{"compound": "Mo", "space_group": "Im-3m", "system": "free-standing 0.67 nm thick (110) film, 3 atomic layers, with 7.1 N atoms/nm² adsorbed in an ordered layer on the top face, 300 K, current along [1-1-1]", "method": "r²SCAN", "remark": "not checked against measurements", "ballistic conductance per width G/W at -0.2 eV relative to the Fermi level [G₀/nm]": 9.07, "ballistic conductance per width G/W at -0.1 eV relative to the Fermi level [G₀/nm]": 8.65, "ballistic conductance per width G/W at +0.1 eV relative to the Fermi level [G₀/nm]": 8.40, "ballistic conductance per width G/W at +0.2 eV relative to the Fermi level [G₀/nm]": 8.66}
{"compound": "pair of bare Ru(0001) and, as its reference, amorphous HfO2 with 6.7 OH/nm²", "system": "initial uptake of tetrakis(tert-butoxo)hafnium after the inhibitor acetylacetone (enol) (100 Pa; a full layer wherever it stays), p_precursor = 10 Pa", "method": "transition-state theory on rev-vdW-DF2//r2SCAN+rVV10 (no better than guessing on published processes)", "remark": "this method missed its lab check on sticking probabilities; first steps on ideal surfaces, not a film's selectivity; one patch of a glass that a learned potential made; the limits are for a further step that takes 1 s or no time; this approach missed its lab check on selectivity; uptake on HfO2 may be too low", "lower limit of log10 r_uptake(Ru(0001)) − log10 r_uptake(HfO2) at 150 °C": 32.8, "lower limit of log10 r_uptake(Ru(0001)) − log10 r_uptake(HfO2) at 250 °C": 27.4, "upper estimate of log10 of the uptake rate on Ru(0001) relative to HfO2 at 150 °C": 42.0, "upper estimate of log10 of the uptake rate on Ru(0001) relative to HfO2 at 250 °C": 34.8}
{"compound": "wurtzite Al0.67Sc0.33N with Ca on 12.5% of the cation sites and compensating vacancies on 4.17% of the N sites", "system": "stress-free, one quasi-random Al26Sc16Ca6N46 cell", "method": "r2SCAN+rVV10", "density ρ [g/cm^3]": 3.286, "effective frequency of polar phonons polarised perpendicular to c [cm⁻¹]": 551, "effective polar phonon frequency for E ∥ c [cm⁻¹]": 396}
{"compound": "zinc-blende InP", "system": "Si–P complex (Si_In–P_In), charge +1, Cs symmetry, local vibrational mode: the 3rd highest of 10 found about its light atoms", "method": "RPBE at r2SCAN's lattice", "remark": "the defect has a further local mode, which wasn't calculated; further local modes may be missing", "harmonic wavenumber for a supercell of 64 lattice sites with single-k-point sampling [cm⁻¹]": 400}
{"compound": "cubic Y2O3", "space_group": "Ia-3", "system": "oxygen divacancy (V_O–V_O), charge -1, spin 1/2, about C2 symmetry, nucleus: Y with 5 O at 2.23 to 2.33 Å, 3.56 Å from the atom with the most spin, mean of 2 alike", "method": "DD-PBE0 on HSE06 geometries", "remark": "hardly checked against measurements for such a metal; the orbital term is left out, and may be large; the isotropic part lacks core polarization", "A_iso(⁸⁹Y) [MHz]": 5.52, "Y-89 axial HFCC b (A∥ = a_iso + 2b) [MHz]": 0.66}
{"compound": "NiSi2", "space_group": "Fm-3m", "system": "Si_Ni antisite paired with an Ni interstitial, lowest-energy structure identified", "method": "RPBE + dilute-defect thermodynamics with r2SCAN vibrations", "remark": "not checked against measurements; which defect holds an off-stoichiometry is unsure", "log₁₀ of the thermal-equilibrium defect concentration per lattice site at 400 °C at exact stoichiometry": -17.1, "log10 of the equilibrium defect concentration per lattice site at 400 °C with 0.2 at.% excess Ni": -18.0, "log10 of the equilibrium defect concentration per lattice site at 400 °C with 0.2 at.% excess Si": -15.8}
{"compound": "amorphous indium zinc oxide with an atomic In:Zn ratio of 1:5", "system": "Zn atom (bonded to 4 O; 3.53 Å from the defect) at interstitial H (charge +1; as a hydroxyl; nearest metals Zn at 2.4 Å, In at 2.8 Å, Zn at 2.8 Å, Zn at 2.8 Å and In at 2.9 Å)", "method": "r²SCAN", "remark": "such values missed their lab check; a learned potential made the glass; includes a lasting rearrangement of the glass", "⁶⁷Zn quadrupolar coupling constant C_Q [MHz]": 29.7, "η (EFG)": 0.46}
{"compound": "a-Si3N4 surface bearing 4.3 NH2 groups and 4.3 NH groups per nm²", "system": "butanoic acid adsorbed, A = 1.16 nm² per cell", "method": "r2SCAN+rVV10", "remark": "one patch of a glass that a learned potential made; the slab has a lower form", "change in the surface-normal dipole moment per cell on adsorption, positive if its positive end is on the vacuum side [e Å]": -0.25, "zero-point correction to the adsorption energy, ΔE_ZPE [eV]": 0.04, "entropy change on adsorption (harmonic approximation, 250 °C, 1 bar) [J/(mol K)]": -191}
{"compound": "aqueous oxidation of the Si-Si bond of SiH-Si across the dimer of a nine-atom cage cut from Si(100) and capped with H (a cluster model of silicon) by H2O2", "system": "multistep oxidation in 1 M etchant with 3 extra explicit solvent waters", "method": "LC-ωPBE-D3(BJ)/SMD//B3LYP-D4", "remark": "this method missed its lab check", "G_rel of the reactant complex (RC) at 25 °C, with the infinitely separated reactants set to zero [kJ/mol]": 25.5, "G_rel (intermediate, scissile bond intact, 25 °C, zero at separated reactants) [kJ/mol]": 115.5, "relative Gibbs energy of TS2 at 25 °C (forming Si–O, breaking Si–Si and O–O, separated reactants = 0) [kJ/mol]": 138.6, "Gibbs energy ΔG of the post-reactive complex relative to the reactants at infinite separation (25 °C) [kJ/mol]": -441.6}
{"compound": "OH-terminated amorphous SiO2 (4.1 OH nm⁻²)", "system": "FC6H4NH2 adsorbed, A = 1.45 nm² per cell", "method": "transition-state theory on ωB97M-V//r2SCAN+rVV10", "remark": "not checked against measurements; one patch of a glass that a learned potential made; the slab has a lower form", "Arrhenius parameter Ea of molecular desorption at 250 °C [eV]": 1.06, "150 °C rate constant for desorption as the intact molecule, as log10(k/s⁻¹)": 5.7, "250 °C rate constant for desorption as the intact molecule, as log10(k/s⁻¹)": 8.1, "350 °C rate constant for desorption as the intact molecule, as log10(k/s⁻¹)": 9.8, "450 °C rate constant for desorption as the intact molecule, as log10(k/s⁻¹)": 10.9}
{"compound": "Sn-substituted Pca2₁ Hf0.5Zr0.5O2, 18.8% of cation sites", "system": "no applied stress, random alloy modelled by one Hf13Zr13Sn6O64 SQS, single-domain, axis convention: 1 the longest axis, 3 parallel to P on the fluorite-referenced branch", "method": "DFT-LDA", "remark": "not checked against measurements; uncertain, as one strain is very soft", "piezoelectric charge constant d33 [pm/V]": -4.5, "piezoelectric charge constant d31 [pm/V]": -6.9, "piezoelectric charge constant d32 [pm/V]": -1.2, "piezoelectric charge constant d15 [pm/V]": -5.0, "piezoelectric charge constant d24 [pm/V]": 5.0}
{"compound": "Si(111) whose top-layer Si atoms each carry one H", "system": "etch step (*Si)3SiH + MeOH(g) → (*Si)3Si(OCH3) + H2(g) (MeOH replacing H), surface area of 1.15 nm² per cell", "method": "r2SCAN+rVV10", "remark": "this method missed its lab check on barriers", "activation energy from the adsorbed state [eV]": 1.46, "energy of the transition state relative to the isolated reactants [eV]": 1.27, "ETS − E_products(ads) [eV]": 2.01, "largest cumulative energy rise from any state to a later one on the reaction and desorption pathway [eV]": 1.46}
{"compound": "In-Ga-Zn oxide (amorphous, 10:1:1 metal atomic ratio)", "system": "Ga atom (bonded to 5 O at 1.89 to 2.15 Å), sample 2, generated by quenching, no defect introduced", "method": "r²SCAN", "remark": "such values missed their lab check; a learned potential made the glass", "NQCC C_Q for Ga-71 [MHz]": 15.2, "η (EFG)": 0.42}
{"compound": "the gas-phase dissociative ionization e⁻ + Si(OH)(OtBu)2 → Si(OH)(OtBu)⁺ + OtBu + 2 e⁻", "method": "ωB97M-V//ωB97X-D3(BJ)", "remark": "not checked against measurements", "thermochemical onset at 0 K [eV]": 11.22}
{"compound": "amorphous HfO2 with 6.7 F/nm²", "system": "ligand transfer F* + In(CH3)3 → CH3* + InF(CH3)2, which hands CH3 to a top Hf atom (originally bonded to 5 F and 1 O), surface area of 1.19 nm² per cell", "method": "RPBE//r2SCAN+rVV10", "remark": "r2SCAN+rVV10 missed its lab check on barriers; a higher saddle may lie on the way; a lower path may exist; one patch of a glass that a learned potential made; the barrier may be largely the molecule's release from another site; the surface is metastable, as it has a lower form", "activation energy from the adsorbed state [eV]": 0.57, "energy of the transition state relative to the isolated reactants [eV]": 0.78, "ETS − E_products(ads) [eV]": 0.12}
{"compound": "non-crystalline InGaZnO4", "system": "Ga atom (with a share of the trapped electrons; neighbours O at 1.85, 1.88 and 1.89 Å; nearest metal Zn at 2.48 Å; 1.71 Å from the defect) at an O vacancy (charge 0; the missing O was bonded to 1 Ga and 2 Zn; nearest metals Zn at 1.6 Å, Ga at 1.7 Å, Zn at 1.8 Å, Zn at 2.7 Å and Zn at 3.3 Å)", "method": "HSE06 on r2SCAN geometries", "remark": "such values missed their lab check; a learned potential made the glass; the sign means little, as η is near 1", "NQCC C_Q for Ga-71 [MHz]": -12.9, "η (EFG)": 0.86}
{"compound": "gaseous Zr(vinyl)4", "system": "name: tetravinylzirconium", "method": "binary-encounter-Bethe (BEB) theory on Hartree-Fock orbitals with an ωB97M-V threshold", "remark": "not checked against measurements; Hartree-Fock's electronic state may differ from DFT's", "maximum total ionisation cross section by electron impact [Å²]": 24.5, "electron ionization (EI) cross-section peak energy [eV]": 70}
{"compound": "clean (100)-oriented TiN surface", "system": "Ru atom (bonded to 7 C) of intact adsorbed tricarbonyl(1,3-cyclohexadiene)ruthenium, adsorption density 0.86 nm⁻²", "method": "PBEsol ΔSCF on r2SCAN+rVV10 geometries", "remark": "not checked against measurements; less sure for a transition metal in a compound", "core-level Ru 3d5/2 binding-energy shift (relative to Ru bonded to 7 C in gaseous Ru(chd)(CO)3, after adding the adsorbate-free surface's work function) [eV]": -2.73}
{"compound": "calcium-doped Hf0.5Zr0.5O2 in the polar Pca2_1 phase, Ca on 3.12% of cation sites with compensating V_O on 1.56% of O sites", "system": "(111) film, +1% biaxial strain, one Zr16Hf15CaO63 SQS", "method": "DFT-LDA", "remark": "not checked against measurements", "a lattice parameter [Å]": 5.218, "unit-cell edge b [Å]": 5.026, "c-axis length [Å]": 5.049}
{"compound": "H atom adsorbed on the amorphous Ta2O5 surface at 4.7 OH/nm²", "system": "0.79/nm² coverage", "method": "r2SCAN+rVV10", "remark": "one small patch, and a learned potential made the glass; the surface is metastable, as it has a lower form", "shortest H_ads–O_surf bond distance [Å]": 0.97}
{"compound": "reaction HF + SiF3(OS(O)2(OH)) → SiF4 + H2SO4 in aqueous solution", "system": "1 mol dm⁻³ in pure water, undissociated forms, no explicit solvent", "method": "PBE0-D3(BJ)/SMD//B3LYP-D4", "remark": "checked against only a few measurements; the continuum hydrates HF too weakly", "Gibbs free energy change for the reaction at 25 °C [kJ/mol]": -60.6}
{"compound": "adsorbate-free Si(001)-(2×1) with one P atom immediately below the reaction site", "system": "reaction SiH3CH3(g) → SiH2CH3* + H* (dissociative adsorption) at the two atoms of one dimer (bare Si and bare Si), A = 2.36 nm² per surface cell", "method": "r2SCAN+rVV10", "Si-Si bond length of the newly formed bond in the product [Å]": 2.34, "H-Si bond length of the newly formed bond in the product [Å]": 1.49}
{"compound": "bare (100)-oriented TiN relative to amorphous Si3N4 with surface group densities of 4.3 nm⁻² for NH2 and 4.3 nm⁻² for NH", "system": "initial uptake of (benzene)(1,3-cyclohexadiene)ruthenium after the inhibitor acetylacetone (enol) (100 Pa; a layer with a one-molecule gap in each cell wherever it stays), p_precursor = 10 Pa", "method": "transition-state theory on optB88-vdW//r2SCAN+rVV10 (no better than guessing on published processes)", "remark": "r2SCAN+rVV10 missed its lab check on sticking probabilities; first steps on ideal surfaces, not a film's selectivity; one patch of a glass that a learned potential made; the limits are for a further step that takes 1 s or no time; the slab has a lower form; this approach missed its lab check on selectivity; uptake on Si3N4 may be too low; uptake on TiN(100) is rough", "lower limit of lg(r_TiN(100)/r_Si3N4) at 150 °C": 3.2, "lower limit of lg(r_TiN(100)/r_Si3N4) at 250 °C": 0.3, "lower limit of lg(r_TiN(100)/r_Si3N4) at 350 °C": -1.7, "upper limit of lg(R_TiN(100)/R_Si3N4) at T = 150 °C": 10.3, "upper limit of lg(R_TiN(100)/R_Si3N4) at T = 250 °C": 8.3, "upper limit of lg(R_TiN(100)/R_Si3N4) at T = 350 °C": 6.9}
{"compound": "bare Co(0001)", "system": "ordered monolayer of the phosphonic acid C8H19O3P (R-PO(OH)2 → RPO3H* + ½ H2, R = octyl), 3.81 molecules per nm², 1 per cell", "method": "rev-vdW-DF2", "remark": "not checked against measurements; uncertain by about 0.2 μB", "spin moment of the ferromagnetic slab after coating minus that before [μB per molecule]": 0.1}